Simulation summary

Crystal & Symmetry & Case & Functional & Remark & Result \\
\hline
IGZO & P2/m & point defect V_In, Ga and Zn ordered in rows, charge 0, spin 1/2, on the In site with 6 O at a mean 2.19 Å, about C1 symmetry, nucleus: In with 6 O at 2.08 to 2.41 Å, 2.41 Å from the atom with the most spin & HSE06 & the state is in doubt & quadrupolar coupling constant C_Q of ¹¹⁵In 233 MHz; EFG asymmetry (V_xx − V_yy)/V_zz 0.62; spin density integrated over the atom's Voronoi cell -0.002 electrons; N_s↑ − N_s↓ in the atom's PAW sphere -0.001 electrons; N_p↑ − N_p↓ in the atom's PAW sphere -0.002 electrons \\
methylated amorphous SiO₂ with 2.8 Si-CH₃/nm² and 1.4 OH/nm² (model of SiOCH) & - & reaction [C4H6O2]H* + RuO4 → [C4H6O2]ORuO2(OH)* at a full inhibitor layer of butanoic acid (bound by nPrCOOH + OH* → C4H7O2* + H2O; 0.7 per nm²), cell footprint 1.45 nm², gas pressure set to 10 Pa & transition-state theory on HSE06-D3(BJ)//r2SCAN+rVV10 & not checked against measurements; its electronic state is in doubt; one patch of a glass that a learned potential made; the slab may have a lower form; with estimated vibrations & Arrhenius activation energy at 250 °C, relative to the adsorbed state 0.89 eV; log k (base 10, k in s⁻¹) for the surface reaction from the adsorbed state at 250 °C 3.6; decadic logarithm of the reverse reaction rate constant, k in s⁻¹, at 250 °C -7.5; log10 of the forward rate per site in s⁻¹ at 250 °C, ignoring the reverse reaction -4.1 \\
Pca2_1 HfO₂ (001) slab in vacuum (6 cation layers) & - & polar axis [001], adsorbates: F⁻ (positive face) and H⁺ (negative face), 1 each per 26 Å² & r2SCAN+rVV10 & not checked against measurements & effective CN in cation plane 1, counted from the surface toward which the polarization points 5.5; effective CN in cation plane 2, counted from the surface toward which the polarization points 6.9; effective CN in cation plane 3, counted from the surface toward which the polarization points 6.8; effective CN in cation plane 4, counted from the surface toward which the polarization points 6.8; effective CN in cation plane 5, counted from the surface toward which the polarization points 6.7; effective CN in cation plane 6, counted from the surface toward which the polarization points 5.8 \\
ligand dissociation step Ru[C(CH2)3](CO)(ad) → Ru(CO)(ad) + C(CH2)3(ad) at the (101̄1) face of Ru & - & tmm: trimethylenemethane & RPBE//rev-vdW-DF2 & this method puts whole depositions too far uphill & reaction energy relative to isolated adsorbed species, without coadsorbate interactions 0.02 eV \\